Q: What does AM05 give for BaSrCd₂Hg₂ [Imm2] (remark: doubtful: it includes the strain energy of another functional's geometry)?
A: The mixing energy relative to BaSrHg₄ and BaSrCd₄ in the F4̄3m structure is -14.48 meV per atom.